{"formula": "strontium scandium silicide (SrScSi4)", "sg": "I-4m2, tetragonal", "case": "(100) slab, 8.4 Å slab", "xc": "DFT (LDA)", "remark": "doubtful", "density of states within about 0.2 eV of the Fermi level [states/eV per atom]": 0.439}
{"formula": "intermetallic MnAu2", "sg": "I4/mmm, tetragonal", "case": "(001) slab, 17.4 Å slab", "xc": "DFT-PBE", "density of states within about 0.2 eV of the Fermi level [states/eV per atom]": 0.438, "spin polarisation near the Fermi level [%]": -34.42, "largest spin moment on one atom [μB]": 3.971}
{"formula": "In", "case": "(111)-oriented film, ca. 9 Å thick, outermost indium exchanged for tantalum", "xc": "revPBE", "density of states within about 0.2 eV of the Fermi level [states/eV per atom]": 1.309}
{"formula": "B33 ZrNi", "sg": "Cmcm", "xc": "SCAN", "density of states within about 0.2 eV of the Fermi level [states/eV per atom]": 0.560, "mean Fermi velocity [10⁵ m/s]": 3.577}
{"formula": "B1 LuS", "case": "(001) slab, 15.9 Å slab", "xc": "DFT-PBE", "density of states within about 0.2 eV of the Fermi level [states/eV per atom]": 0.344}
{"formula": "Ge2 Nb1 Si2 Ti1", "sg": "C2, monoclinic", "case": "(100) slab, 6.4 Å slab", "xc": "DFT-PBEsol", "remark": "doubtful: the k-mesh, or the interpolation on it, may be too coarse", "density of states within about 0.2 eV of the Fermi level [states/eV per atom]": 0.560}
{"formula": "lanthanum iridium germanide (LaIrGe3)", "sg": "I4mm, tetragonal", "xc": "optB88-vdW", "density of states within about 0.2 eV of the Fermi level [states/eV per atom]": 0.281}
{"formula": "bcc Ta", "case": "(110) slab, 9.3 Å slab", "xc": "DFT-PBEsol", "density of states within about 0.2 eV of the Fermi level [states/eV per atom]": 1.282}
{"formula": "Co1 O1 S1", "sg": "P3m1, trigonal", "case": "atomically thin sheet, 1-layer", "xc": "DFT (LDA)", "density of states within about 0.2 eV of the Fermi level [states/eV per atom]": 1.314, "largest spin moment on one atom [μB]": 0.000}
{"formula": "Ta2C", "case": "(10-10) film, about 11 Å thick, with Nb for the outermost Ta", "xc": "rev-vdW-DF2", "density of states within about 0.2 eV of the Fermi level [states/eV per atom]": 0.571}
{"formula": "hcp Ru", "sg": "P63/mmc, hexagonal", "case": "(0001) slab, 4.3 Å slab", "xc": "r²SCAN+rVV10", "density of states within about 0.2 eV of the Fermi level [states/eV per atom]": 1.233}
{"formula": "rocksalt ZrN", "case": "(110) slab, 9.7 Å slab", "xc": "DFT-PBE", "density of states within about 0.2 eV of the Fermi level [states/eV per atom]": 0.352}